Calculated properties

P42/mnm ZnF2(101) on P-3m1 Mg3Sb2(10-11) was studied in r2SCAN+rVV10 with HSE06 band edges, where its Ev(ZnF2) - Ev(Mg3Sb2) equals -5.05 eV and its Ec(ZnF2) - Ec(Mg3Sb2) equals 0.588 eV.

Within r2SCAN+rVV10 with HSE06 band edges, SrGeTeO6 (0001) with a rhombohedral Ga2O3 (0001) overlayer is found to have an Ev(Ga2O3) - Ev(SrGeTeO6) of -0.0370 eV and an Ec(Ga2O3) - Ec(SrGeTeO6) of -0.649 eV.

As2Se3 (010) with a CaB2O4 (001) overlayer was studied in r2SCAN+rVV10 with HSE06 band edges, where its Ev(CaB2O4) - Ev(As2Se3) equals -1.71 eV and its Ec(CaB2O4) - Ec(As2Se3) equals 3.54 eV.

Within r2SCAN+rVV10 with HSE06 band edges, I4/mmm Ba4As2O(001) on Fdd2 Sr3P4(110) is found to have an Ev(Ba4As2O) - Ev(Sr3P4) of -0.459 eV and an Ec(Ba4As2O) - Ec(Sr3P4) of -0.828 eV.

Within r2SCAN+rVV10 with HSE06 band edges, tetragonal PbTiO3 (100) with a hexagonal ZnS (10-10) overlayer is found to have an Ev(ZnS) - Ev(PbTiO3) of 0.517 eV and an Ec(ZnS) - Ec(PbTiO3) of 1.10 eV.

ZnSe (110) with a MgGeO3 (010) overlayer was studied in r2SCAN+rVV10 with HSE06 band edges, where its Ev(MgGeO3) - Ev(ZnSe) equals -2.26 eV and its Ec(MgGeO3) - Ec(ZnSe) equals -0.0189 eV.

Imma BaPbO3(001) on P-4m2 InGaAs2(100) [zincblende (110)] was studied in r2SCAN+rVV10 with HSE06 band edges, where its Ev(BaPbO3) - Ev(InGaAs2) equals -1.34 eV and its Ec(BaPbO3) - Ec(InGaAs2) equals -1.38 eV.

C2/c BiVO4(110) on Fd-3m Si(111) was studied in r2SCAN+rVV10 with HSE06 band edges, where its Ev(BiVO4) - Ev(Si) equals -2.31 eV and its Ec(BiVO4) - Ec(Si) equals -0.285 eV.

Within r2SCAN+rVV10 with HSE06 band edges, ZnSiAs2 (110) with an YScO3 (100) overlayer is found to have an Ev(YScO3) - Ev(ZnSiAs2) of -3.19 eV and an Ec(YScO3) - Ec(ZnSiAs2) of 1.42 eV.

RbAlF4 (001) with a La2SiO5 (100) overlayer was studied in r2SCAN+rVV10 with HSE06 band edges, where its Ev(La2SiO5) - Ev(RbAlF4) equals 2.37 eV and its Ec(La2SiO5) - Ec(RbAlF4) equals -1.04 eV.

MoSe2 (0001) with a SrCuAs (0001) overlayer was studied in r2SCAN+rVV10 with HSE06 band edges, where its Ev(SrCuAs) - Ev(MoSe2) equals 1.41 eV and its Ec(SrCuAs) - Ec(MoSe2) equals 0.528 eV.

RbF (100) with a BeO (10-10) overlayer was studied in r2SCAN+rVV10 with HSE06 band edges, where its Ev(BeO) - Ev(RbF) equals 1.23 eV and its Ec(BeO) - Ec(RbF) equals 3.08 eV.

AlWO4 (20-1) with a CuGaSe2 (101) overlayer was studied in r2SCAN+rVV10 with HSE06 band edges, where its Ev(CuGaSe2) - Ev(AlWO4) equals 1.53 eV and its Ec(CuGaSe2) - Ec(AlWO4) equals 0.559 eV.

AlP (110) with a CdTe (110) overlayer was studied in r2SCAN+rVV10 with HSE06 band edges, where its Ev(CdTe) - Ev(AlP) equals 0.303 eV and its Ec(CdTe) - Ec(AlP) equals -0.671 eV.

Within r2SCAN+rVV10 with HSE06 band edges, Ge (111) with a SrMg2As2 (10-11) overlayer, fit 3 is found to have an Ev(SrMg2As2) - Ev(Ge) of -0.895 eV and an Ec(SrMg2As2) - Ec(Ge) of 0.293 eV.

LiC (101) with a Rb2Se (110) overlayer was studied in r2SCAN+rVV10 with HSE06 band edges, where its Ev(Rb2Se) - Ev(LiC) equals 2.18 eV and its Ec(Rb2Se) - Ec(LiC) equals 0.166 eV.

hexagonal BN (0001) with a BaGeO3 (001) overlayer was studied in r2SCAN+rVV10 with HSE06 band edges, where its Ev(BaGeO3) - Ev(BN) equals -0.906 eV and its Ec(BaGeO3) - Ec(BN) equals -0.918 eV.

Within r2SCAN+rVV10 with HSE06 band edges, trigonal SiO2 (01-11) with a Sr3SiO (010) overlayer, fit 2 is found to have an Ev(Sr3SiO) - Ev(SiO2) of 6.15 eV and an Ec(Sr3SiO) - Ec(SiO2) of -1.03 eV.

Sc2Si2O7 (010) with an InSb (110) overlayer was studied in r2SCAN+rVV10 with HSE06 band edges, where its Ev(InSb) - Ev(Sc2Si2O7) equals 3.84 eV and its Ec(InSb) - Ec(Sc2Si2O7) equals -2.46 eV.

InTaO4 (010) with an InBO3 (10-11) overlayer was studied in r2SCAN+rVV10 with HSE06 band edges, where its Ev(InBO3) - Ev(InTaO4) equals -0.0699 eV and its Ec(InBO3) - Ec(InTaO4) equals -0.669 eV.

Within r2SCAN+rVV10 with HSE06 band edges, Pnma GdAlO3(100) on P-4m2 AlInAs2(100) [zincblende (110)] (remark: 4f levels left out) is found to have an Ev(GdAlO3) - Ev(AlInAs2) of -2.86 eV and an Ec(GdAlO3) - Ec(AlInAs2) of 2.58 eV.

Ca3Ti2O7 (100) with a hexagonal GaN (11-20) overlayer, fit 2 was studied in r2SCAN+rVV10 with HSE06 band edges, where its Ev(GaN) - Ev(Ca3Ti2O7) equals 2.23 eV and its Ec(GaN) - Ec(Ca3Ti2O7) equals 1.40 eV.

Fm-3m Mg2Ge(110) on I-42d CuGaS2(110), fit 2 was studied in r2SCAN+rVV10 with HSE06 band edges, where its Ev(Mg2Ge) - Ev(CuGaS2) equals 0.818 eV and its Ec(Mg2Ge) - Ec(CuGaS2) equals -0.945 eV.

Within r2SCAN+rVV10 with HSE06 band edges, Si (110) with a SrIn2O4 (001) overlayer, fit 3 is found to have an Ev(SrIn2O4) - Ev(Si) of -3.23 eV and an Ec(SrIn2O4) - Ec(Si) of -0.859 eV.

GdNbO4 (010) with a BaSnF6 (10-10) overlayer was studied in r2SCAN+rVV10 with HSE06 band edges (remark: 4f levels left out), where its Ev(BaSnF6) - Ev(GdNbO4) equals -2.95 eV and its Ec(BaSnF6) - Ec(GdNbO4) equals -0.385 eV.

YScO3 (110) with a hexagonal MoS2 (0001) overlayer was studied in r2SCAN+rVV10 with HSE06 band edges, where its Ev(MoS2) - Ev(YScO3) equals 0.479 eV and its Ec(MoS2) - Ec(YScO3) equals -4.38 eV.

CaB2O4 (001) with a rhombohedral MoS2 (0001) overlayer was studied in r2SCAN+rVV10 with HSE06 band edges, where its Ev(MoS2) - Ev(CaB2O4) equals 1.42 eV and its Ec(MoS2) - Ec(CaB2O4) equals -4.39 eV.

trigonal La2O3 (0001) with a TiO2 (101) [I41/amd] overlayer was studied in r2SCAN+rVV10 with HSE06 band edges, where its Ev(TiO2) - Ev(La2O3) equals -0.592 eV and its Ec(TiO2) - Ec(La2O3) equals -2.27 eV.

Within r2SCAN+rVV10 with HSE06 band edges, hexagonal MoTe2 (0001) with a CaMg2Bi2 (0001) overlayer is found to have an Ev(CaMg2Bi2) - Ev(MoTe2) of 1.62 eV and an Ec(CaMg2Bi2) - Ec(MoTe2) of 0.978 eV.

Within r2SCAN+rVV10 with HSE06 band edges, YI3 (0001) with a cubic ZrO2 (111) overlayer is found to have an Ev(ZrO2) - Ev(YI3) of -0.537 eV and an Ec(ZrO2) - Ec(YI3) of 1.08 eV.

tetragonal GeO2 (110) with a RuSe2 (100) overlayer was studied in r2SCAN+rVV10 with HSE06 band edges, where its Ev(RuSe2) - Ev(GeO2) equals 1.71 eV and its Ec(RuSe2) - Ec(GeO2) equals -0.810 eV.

Within r2SCAN+rVV10 with HSE06 band edges, CaMoO4 (001) with a MgCN2 (01-12) overlayer, fit 2 is found to have an Ev(MgCN2) - Ev(CaMoO4) of 2.36 eV and an Ec(MgCN2) - Ec(CaMoO4) of 2.57 eV.